First-principles data

| crystal | symmetry | system | method | result |
|---|---|---|---|---|
| V₃W₃Al | P-1 | - | r2SCAN | resistivity times mean free path along worst axis 20.5 ×10⁻¹⁶ Ω m² |
| Y10Bi3Sb3 | P-62m | - | r²SCAN+rVV10 | nearest neighbours (Y–Sb) 3.06 Å; nearest neighbours (Y–Bi) 3.08 Å; nearest neighbours (Y–Y) 3.12 Å |
| Mn₃O₄F₂ | P2₁/c | - | r²SCAN+U shifted to the HSE06 gap | calculated onset above band gap 0.14 eV; onset of direct absorption at 10 per μm 2.00 eV; direct absorption at 589 nm 29 per μm; efficiency of an ideal solar cell 0.5 μm thick by direct absorption 23.7 % |
| Cs₃YSb₂ | Ibam | 121Sb Mössbauer effect | r²SCAN+rVV10 | isomer shift against InSb (Sb) 1.08 mm/s; quadrupole coupling (Sb) -2.99 mm/s; field gradient Vzz (Sb) 6.81 ×10²¹ V/m²; field gradient's asymmetry (Sb) 0.24 |